compound	case	theory	remark	solution energy (taking up hexagonal La2O3 and H2O and giving off monoclinic ZrO2) [eV per La]	change on doping in the vacuum-level step (face near the dopants minus far face) [eV]
unsupported 6-cation-layer ZrO2 (001) slab cleaved from the antipolar Pbca phase	bare surfaces, (hkl) referred to 10.1 × 5.3 × 5.1 Å, 1 La-for-Zr substitution and 1 H interstitial per 53 Å² cell, dopants in the second cation layer	LDA on r²SCAN+rVV10 geometries	not checked against measurements	-0.730	0.07